Simulation summary

cubic LiLaPdPb (F$\bar{4}$3m, cubic) was studied in DFT-PBE, where its theoretical density equals 8.64 g/cm^3, its energy relative to competing phases equals 18 meV atom⁻¹ and its crystal binding energy relative to isolated atoms equals 3.75 eV per atom.
tetragonal Ba$_{2}$ZrO$_{4}$ (I4/mmm, tetragonal) was studied in r2SCAN+rVV10, where its theoretical density equals 6.04 g/cm^3, its energy relative to competing phases equals 27 meV atom⁻¹ and its crystal binding energy relative to isolated atoms equals 6.54 eV per atom.
CrO2 (Pa-3) was studied in DFT-r2SCAN, where its theoretical density equals 5.32 g/cm^3, its energy relative to competing phases equals 167 meV atom⁻¹, its crystal binding energy relative to isolated atoms equals 5.07 eV per atom and its total DOS at the Fermi energy equals 0.15 per eV per atom. As measured, CrO2 (P42/mnm) has a cohesive energy of 5.16 eV per atom. As measured, CrO2 (rutile, P42/mnm) has a density of 4.89 g/cm³ (X-ray density).
Within DFT-r2SCAN, rhombohedral K$_{3}$Mn$_{2}$O$_{8}$ (R$\bar{3}$m, rhombohedral) is found to have a theoretical density of 2.95 g/cm^3, an energy relative to competing phases of -20 meV atom⁻¹, a crystal binding energy relative to isolated atoms of 4.17 eV per atom and a total DOS at the Fermi energy of 0.49 per eV per atom.
Within r2SCAN+U, rhombohedral SmMoO$_{3}$ (R3c, rhombohedral) is found to have a theoretical density of 7.39 g/cm^3 and an energy relative to competing phases of 52 meV atom⁻¹.
tetragonal ZrH$_{2}$B$_{2}$O$_{4}$ (P$\bar{4}$m2, tetragonal) was studied in r2SCAN+D4, where its theoretical density equals 2.11 g/cm^3 and its energy relative to competing phases equals 217 meV atom⁻¹.
Within r2SCAN+rVV10, monoclinic AgAuS (Cc, monoclinic) is found to have a theoretical density of 9.46 g/cm^3, an energy relative to competing phases of -15 meV atom⁻¹ and a crystal binding energy relative to isolated atoms of 3.47 eV per atom. Experiment gives AgAuS (petrovskaite) a density of 9.44 g/cm³ (X-ray density).
LiScS2 (R-3m) was studied in DFT-r2SCAN, where its theoretical density equals 2.69 g/cm^3, its energy relative to competing phases equals -84 meV atom⁻¹ and its crystal binding energy relative to isolated atoms equals 4.90 eV per atom.
rhombohedral copper(I) borate (Cu$_{3}$BO$_{3}$) (R$\bar{3}$c, rhombohedral) was studied in DFT-r2SCAN, where its theoretical density equals 5.06 g/cm^3, its energy relative to competing phases equals 86 meV atom⁻¹ and its crystal binding energy relative to isolated atoms equals 4.95 eV per atom.
orthorhombic Na$_{2}$CdCl$_{4}$ (Imma, orthorhombic) was studied in DFT-r2SCAN, where its theoretical density equals 2.73 g/cm^3 and its crystal binding energy relative to isolated atoms equals 2.97 eV per atom.
La2Co9Ni8 (R-3m) was studied in DFT-r2SCAN, where its theoretical density equals 8.63 g/cm^3, its crystal binding energy relative to isolated atoms equals 4.69 eV per atom and its total DOS at the Fermi energy equals 0.821 per eV per atom.
Within r2SCAN+rVV10, monoclinic tantalum(IV) telluride (TaTe$_{2}$) (Cm, monoclinic) is found to have a theoretical density of 8.81 g/cm^3, an energy relative to competing phases of 24 meV atom⁻¹ and a total DOS at the Fermi energy of 0.49 per eV per atom. Experimentally, TaTe2 (C2/m) has a density of 9.4 g/cm³.